| compound | space group | theory | result |
|---|---|---|---|
| Cs4Cu3F10 | C2/m, no. 12 | r2SCAN+U | magnetic moment 0.00 μB per atom |
| Cs2NbI4F2 | I4/mmm, no. 139 | r2SCAN+rVV10 shifted to the HSE06 gap | refractive index at 589 nm (across c) 1.98; refractive index at 589 nm (along c) 1.77 |